First-principles data

| Formula | Symmetry | Functional | Remark | Energy relative to the composition-weighted average of Ga2AsSb and Ga2PSb in their I-42d forms [meV per atom] |
|---|---|---|---|---|
| Ga4AsPSb2 | I-4 | SCAN | doubtful: it includes the strain energy of another functional's geometry | 1.139 |